| Formula | Symmetry | System | Theory | Remark | Result | lab value |
|---|---|---|---|---|---|---|
| Ga2As2Se3Te3 | P2/m | uniaxial strain ∥ [010]: +1% | DFT-r2SCAN | - | DOS near E_F (about ±0.2 eV) 0.299 states/eV per atom; strain energy 0.544 meV/atom; σ_uniaxial (tensile > 0) 0.849 GPa | - |
| VTaMoMn | P4_2/mmc | - | OFR2 | - | volume 14.2 Å³/atom | - |
| Ba2MgHgO4 | P2/m | - | PET-OMat-S (machine-learned potential) | without LO-TO splitting | highest phonon wavenumber at q = 0 (without LO–TO splitting) 752 cm^-1 | - |
| VMnCoNi | Pmmm | - | DFT (LDA) | - | magnetocrystalline anisotropy per atom (positive favours an easy axis over an easy plane) -0.013 meV/atom; magnetocrystalline anisotropy energy per unit volume (positive values favor an easy axis) -0.198 MJ/m³; orbital magnetic moment of the most magnetic element 0.015 μ_B; Poisson's ratio ν_H in the Hill approximation 0.276; polycrystalline longitudinal sound velocity 7.145 km/s; transverse elastic wave velocity in the polycrystal 3.972 km/s | - |
| Li3N | Cmcm | - | mBJ | - | photon energy at which the absorption coefficient reaches 10 μm⁻¹ 4.340 eV; reflectance at 589 nm 11.05 %; RI at 589 nm 1.996; optical extinction coefficient at a wavelength of 589 nm 0.000; RI at 193 nm 2.047; optical extinction coefficient at a wavelength of 193 nm 1.674 | Li3N (P6/mmm): refractive index = 2.12 (at 589 nm, only one index listed) |
| cadmium(II) telluride | P4_2/mnm | +3.38% shear deformation between [001] and [110] | MVS | - | CBM effective mass 0.18 mₑ | unstrained CdTe (F-43m): electron mass = 0.1 m_e (298 K) |
| Ca2CrNbO6 | C2/m | - | DFT-PBEsol | doubtful | harmonic average of the effective mass of holes over crystal directions 3.160 mₑ | - |
| Li3La3Pd2PtSi3 | Imm2 | - | DFT-HSE06 | - | theoretical minimum direct band gap 0.634 eV | - |
| Bi3Se3O2 | I4/mmm | - | r2SCAN+D3(BJ) | - | theoretical energy band gap 0.60 eV | - |
| CuBS2 | P2_1 | uniaxial strain ∥ [001]: -0.75% | DFT-HSE06 | - | a 3.946 Å; cell parameter along the b axis 4.794 Å; unit cell dimension c 6.838 Å; density ρ 3.563 g/cm³; ⟨d_NN⟩ 1.921 Å; shortest Cu–X distance (X in the first shell) 2.289 Å | - |
| WIr5Al4 | P4/mmm | - | HSEsol | - | theoretical energy band gap 0.00 eV | - |
| C8H4I2O2 | C2/c | - | r2SCAN+D3(BJ) | - | CBM effective mass 1.32 mₑ | - |